ScAlGe(010) [Cmcm], 19.6 Å film | HSE06 | DOS within ~0.2 eV of E$_F$ 0.246 states/eV per atom
Sn$_2$Se$_3$Te [Pm], sheet, 2 layers | rVV10 | DOS within ~0.2 eV of E$_F$ 0.199 states/eV per atom
Ta$_2$Al, (101) film, about 10 Å thick | v2-sregTM | DOS within ~0.2 eV of E$_F$ 0.811 states/eV per atom
PtGe$_2$ [Fm$\bar{3}$m] | PBEsol | DOS within ~0.2 eV of E$_F$ 0.420 states/eV per atom | avg. Fermi velocity v$_F$ 7.447 10⁵ m/s
Mg$_6$Pd$_2$Cu(11$\bar{2}$0) [P$\bar{3}$m1], 6.9 Å film | PBEsol | DOS within ~0.2 eV of E$_F$ 0.509 states/eV per atom
RuNi [P3m1] | HSE06 | DOS within ~0.2 eV of E$_F$ 0.636 states/eV per atom
FrAlGe(100) [P4/nmm], 10.8 Å film | HSE06 (remark: doubtful: the average over energy may be far from the value at the Fermi level itself, and can even change the other way) | DOS within ~0.2 eV of E$_F$ 0.109 states/eV per atom
Ti4SiC2Sb [P-6m2] | r²SCAN+SOC | DOS within ~0.2 eV of E$_F$ 0.493 states/eV per atom
Mg$_3$Zr$_4$(0001) [P6$_3$/m], 9.9 Å film | HSE03 | DOS within ~0.2 eV of E$_F$ 0.881 states/eV per atom
chi-Fe$_5$C$_2$(001), 12.2 Å film | PBEsol | DOS within ~0.2 eV of E$_F$ 0.903 states/eV per atom | spin polarization near the Fermi level -25.33 % | highest spin moment of any atom 2.519 μ_B
Mo$_2$C(010) [Pnnm], 13.0 Å film | r2SCAN | DOS within ~0.2 eV of E$_F$ 0.621 states/eV per atom
NbW$_3$Mo$_2$(110) [Imma], 8.1 Å film | HSE06 | DOS within ~0.2 eV of E$_F$ 0.561 states/eV per atom